DFT results

With r2SCAN+rVV10, we obtain for Be+Ti co-substituted rocksalt GaN (cation-site fractions: 4.17% Be, 4.17% Ti) (zero stress, one Ga44Be2Ti2N48 special quasirandom structure (SQS)) (remark: not checked against measurements) a lattice constant a of 4.210 Å.
Calculations on rock salt GaN with Li on 12.5% of the cation sites and Hf on 25% of the cation sites (stress-free, one quasi-random Ga30Hf12Li6N48 cell) with DFT (PBEsol) (remark: not checked against measurements) yield a lattice constant a of 4.373 Å.
Calculations on wz-GaN:Zn,Hf with 8.33% Zn and 8.33% Hf as percentages of all cation sites ((0001) growth plane, +2% biaxial strain, disorder represented by a single quasi-random Ga40Zn4Hf4N48 supercell) with DFT (PBEsol) (remark: not checked against measurements) yield a lattice constant a of 3.288 Å and a lattice constant c of 5.133 Å.
With DFT-LDA, we obtain for Sn-alloyed polar Pca2₁ Hf0.5Zr0.5O2 with Sn on 6.25% of cation sites ((111) growth plane, +2% biaxial strain, disorder represented by a single quasi-random Hf15Zr15Sn2O64 supercell) (remark: not checked against measurements) a lattice constant a of 5.254 Å, a lattice constant b of 5.033 Å and a lattice constant c of 5.046 Å.
With DFT-LDA, we obtain for rock salt AlN with Li on 2.08% of the cation sites and Hf on 4.17% of the cation sites (stress-free, one quasi-random Al45Hf2LiN48 cell) (remark: not checked against measurements) a lattice constant a of 4.045 Å.
With r2SCAN meta-GGA, we obtain for Fe-doped layered hexagonal AlN (4.17% of cation sites, layers held flat) (zero stress, one Al46Fe2N48 special quasirandom structure (SQS)) (remark: not checked against measurements) a lattice constant a of 3.298 Å and a lattice constant c of 4.152 Å.
With r2SCAN+rVV10, we obtain for Ruddlesden-Popper Sr4Hf3O10 ((001) film at 0% biaxial strain, space group P21/c, the ideal Ruddlesden-Popper cell's axes a ≤ b) (remark: not checked against measurements; the Ruddlesden-Popper cell can't hold tilts that may lower it) a lattice constant a of 4.079 Å, a lattice constant b of 4.079 Å, a lattice constant c of 28.991 Å, a volume per formula unit of 241.22 Å³, a mean bond angle at the anions that join octahedra of 159.0 degrees and a largest deviation of a cell angle from 90° of 0.2 degrees.
With DFT (PBEsol), we obtain for zinc-blende-type GaN alloyed with Be and Sn at cation fractions of 25% and 25%, respectively (zero stress, one Ga24Be12Sn12N48 special quasirandom structure (SQS)) (remark: not checked against measurements) a lattice constant a of 4.481 Å.
With DFT-LDA, we obtain for halite-structure MgO with 2 B on the Mg sublattice and 2 N on the O sublattice, 16 formula units per cell (lowest arrangement found, stress-free, space group Cc, pseudocubic axes a ≤ b ≤ c) (remark: not checked against measurements; the rock-salt cell is probably only metastable) a lattice constant a of 4.168 Å, a lattice constant b of 4.187 Å, a lattice constant c of 4.189 Å, a volume per formula unit of 18.28 Å³ and a largest deviation of a cell angle from 90° of 0.7 degrees.
With DFT (PBEsol), we obtain for layered hexagonal AlN (flatness imposed) with an P content of 8.33% on the anion sublattice (no external stress, supercell composition Al48P4N44) (remark: not checked against measurements) a lattice constant a of 3.345 Å and a lattice constant c of 4.350 Å.
With r2SCAN+rVV10, we obtain for AlN, layered hexagonal, buckling suppressed by constraint, cation-site dopants Zn (16.7%) and Ti (16.7%) (wz (0001) in-plane lattice, ε_∥ = -2%, 1 SQS, Al32Zn8Ti8N48) (remark: not checked against measurements) a lattice constant a of 3.100 Å and a lattice constant c of 4.644 Å.
With DFT (PBEsol), we obtain for rutile TiO2 with 2 Sc_Ti and 1 V_O per 8-f.u. cell (lowest arrangement found, (110) film clamped to the lattice of IrO2, space group Imm2, the ideal rutile cell's axes a ≤ b) (remark: not checked against measurements; for one orientation of the dopants; the film keeps a shear from its dopants' order) a lattice constant a of 4.550 Å, a lattice constant b of 4.550 Å and a lattice constant c of 3.157 Å.
With r2SCAN+rVV10, we obtain for Sr5Ti4O13 in the Ruddlesden-Popper structure with lanthanum and sodium dopants on strontium sites (1 La and 1 Na in 2 formula units) (lowest-energy configuration found, zero stress, SG P1, ideal RP-cell axes a ≤ b) (remark: not checked against measurements) a lattice constant a of 3.874 Å, a lattice constant b of 3.874 Å, a lattice constant c of 36.092 Å, a volume per formula unit of 270.80 Å³ and a mean bond angle at the anions that join octahedra of 170.9 degrees.
With DFT (PBEsol), we obtain for AlN, layered hexagonal, buckling suppressed by constraint, cation-site dopants Be (12.5%) and Ti (12.5%) (zero stress, one Al36Be6Ti6N48 special quasirandom structure (SQS)) (remark: not checked against measurements) a lattice constant a of 3.279 Å and a lattice constant c of 4.182 Å.
Calculations on rock salt AlN with Sr on 4.17% of the cation sites and Zr on 4.17% of the cation sites (stress-free, one quasi-random Al44Sr2Zr2N48 cell) with DFT (PBEsol) (remark: not checked against measurements) yield a lattice constant a of 4.139 Å.
With DFT-LDA, we obtain for zinc-blende-type Al0.67Sc0.33N alloyed with Zn and Si at cation fractions of 4.17% and 4.17%, respectively (zero stress, one Al28Sc16Si2Zn2N48 special quasirandom structure (SQS)) (remark: not checked against measurements) a lattice constant a of 4.493 Å.